Simulation summary

diffusion of cobalt in bulk rhodium was studied in RPBE (remark: the same calculation in r2SCAN missed its lab check), where its energy of the substitutional Co above the most stable state of Co there equals 0.00 eV and its energy of the pair of substitutional Co and a vacancy on Rh sites above the most stable state of Co there equals 1.69 eV. Within r²SCAN, the recoil ejection of SiH3 from the surface of hydrogen-terminated silicon (100)-(2×1) with singly capped dimer atoms, modified by adding 5.1 × 10¹⁴ cm⁻² of HCl (center-of-mass impulse on SiH3 along the outward normal, with its Si atom 2.39 Å below the highest atom and 1 Si-Si bond to the substrate, cell area 1.18 nm², T = 0 K) (remark: Bader's method divides the host's own bonds unreliably) is found to have a Bader charge of the kicked Si (before the kick) of 1.98 e and a mean Bader charge of the Si bonded to it (before the kick) of -0.04 e. Within PBEsol, the band of the Hf-O stretch of OH bonded to Hf (one mode per cell) at the reacting site after the step O-H* + RuCp2 → O-Ru(C5H5)* + CpH on hydroxylated monoclinic HfO2(-111), with 2.3 terminal OH and 2.3 bridging OH per nm² (1.3 nm² cell) (remark: such values missed their lab check in r2SCAN+rVV10; the product may have lower forms; less sure, as it couples to atoms that were held) is found to have a harmonic wavenumber of 530 cm-1. an O vacancy near the interface of amorphous SiO2 on β-Ga2O3(-201) (1.0 Å into the β-Ga2O3 from interface 1) was studied in HSE06 (remark: one site in one model; a metastable level; this method missed its lab check), where its transition level above valence band of β-Ga2O3 (+1/0) equals 2.27 eV. An In atom (in C2H6In; bonded to 2 C, and to O and F of the surface) of reacted InMe3 (split into C2H6In (on F and O) and CH3 (on Zn)) on fluorinated wurtzite ZnO(10-10) slab, 11.9 F per nm² (adsorbed at an areal density of 0.75/nm²) was studied in PBEsol ΔSCF on r2SCAN+rVV10 geometries (remark: not checked against measurements; the surface is metastable, as it has a lower form; other products may be lower), where its core-level In 3d5/2 binding-energy shift (relative to In bonded to 3 C in gaseous InMe3) equals 0.62 eV. Within LDA on r2SCAN+rVV10 geometries, a shorted capacitor of polar (Pca21) Hf0.5Zr0.5O2 (001) between TaC(110) electrodes (8 cation planes thick, ordered alloy, rock-salt TaC strained to fit the film, abrupt single-domain model, polarization counted from cubic fluorite) (remark: not checked against measurements) is found to have an out-of-plane electric field in the film (negative if it opposes the polarization) of -6.3 MV/cm. Within optB88-vdW//rev-vdW-DF2, CH2CHC adsorbed on the Pt(111) surface (remark: the same calculation in rev-vdW-DF2 missed its lab check) is found to have a formation energy (against CH4(g) and H2(g)) of 2.67 eV. Within B3LYP-D4/C-PCM, the second intermediate in the aqueous cleavage of the Si-O bond of SiF3-OTi(OH)3 (a cluster model of a silicate of Ti) by HF (3 further explicit waters, etchant at 1 mol/L, associative path; at this point: adduct) is found to have a Si-O distance (bond to the leaving group) of 1.661 Å. Within r²SCAN, the oxygen vacancy with an added fluorine atom near the interface of amorphous Al2O3 deposited on β-Ga2O3(-201) (at a depth of 1.4 Å in amorphous Al2O3 from interface 1) (remark: one site in one model; shallow levels aren't counted) is found to have a stable charge across the gap of β-Ga2O3 of 1 e. Within HSE06, a native aluminum interstitial in α-aluminium oxide (space group R-3c) (spin magnetic moments of 0 and 1 μB in charge states +1 and 0, respectively, metastable in charge state +1) is found to have a transition level above valence band (+1/0) of 7.06 eV and a transition level below conduction band (+1/0) of 1.05 eV. Within r²SCAN, an O atom (bonded to 1 In, 1 Ga and 2 Zn; 2.81 Å from the defect) at an O vacancy holding one H (charge +1; as H on metal; the missing O was bonded to 2 Ga and 1 Zn; nearest metals Ga at 1.8 Å, Ga at 1.9 Å, Zn at 2.2 Å, Ga at 2.9 Å and Zn at 3.4 Å) in amorphous 1:3:2 indium-gallium-zinc oxide (remark: not checked against measurements; a learned potential made the glass; without the cell's charged background, about 0.2 eV higher per unit of positive charge; with the core hole its sign may differ) is found to have an initial-state O 1s binding-energy shift (relative to its element's mean in the defect-free film) of 0.38 eV and an initial-state O 1s binding-energy shift (relative to the same atom without the defect) of 0.26 eV. Within LAK on r2SCAN geometries, 4H-SiC (P63mc) with Mn on 1.56% of the Si sites (7.6×10²⁰ cm⁻³) (periodic array of neutral dopants, site beside 4 C (quasi-cubic), at the undoped r2SCAN lattice, site symmetry 3m, no spin-orbit coupling) (remark: not checked against measurements; another form is close in energy, and other methods may prefer it) is found to have a shift of the valence band edge on doping (aligned at the host's cores) of -0.064 eV, a spectral weight kept by the valence band edge of 88 %, a share of the valence band edge on Mn of 1.3 % and a spin splitting of the valence band edge (minority minus majority) of 0.027 eV. Within r2SCAN+rVV10, the reaction Hf(NMe2)2* + 2 F* → Hf vacancy + HfF2(NMe2)2(g) at a top Hf atom (originally bonded to 6 F) on HfOF2 (amorphous) (in-plane supercell area: 1.39 nm2) (remark: not checked against measurements; one site of one small amorphous model) is found to have a desorption energy of the etch product of 3.85 eV. the aqueous oxidation of the Si-C bond in Si(OH)2F-CH2SiH3, a cluster model of SiC or SiCO, by peracetic acid (pathway other than the lowest located, oxidation via two or more elementary steps, 3 additional waters treated explicitly, 1 molar etchant) was studied in ωB97M-V/C-PCM//B3LYP-D4 (remark: this method missed its lab check; probably too high, as this functional overestimates saddles with a long O-O bond), where its Gibbs energy barrier at 25 °C (largest rise from the reactants or any minimum reached first) equals 161.4 kJ/mol. In at the Rh(111)/β-Si3N4(0001) coincidence interface (areal solute density 1/1.56 nm⁻², commensurate 25:3 surface cells, θ = 30°, ε(Si3N4) = 2%, 2%) was studied in PBEsol (remark: the same calculation in r2SCAN missed its lab check; an idealized interface, with no sites tried inside the Si3N4; the fracture surfaces are metastable; includes a transfer of charge that parted faces wouldn't have), where its Rice-Wang change in the work of separation per solute atom (negative if embrittling) (solute on the Si3N4 fracture surface) equals 0.85 eV. Hg on In's site in bixbyite In2O3 (space group Ia-3) (on the In site with 6 O neighbours at a mean 2.19 Å, net spin 1 μB at charge 0 and 0 μB at charge -1) was studied in HISS + one-dimensional multiphonon theory with HSE06 coupling (remark: other routes probably dominate; such values missed their lab check badly, and real capture can be far faster), where its direct multiphonon capture cross-section at 300 K (electron capture at charge 0) equals 6.7e-21 cm².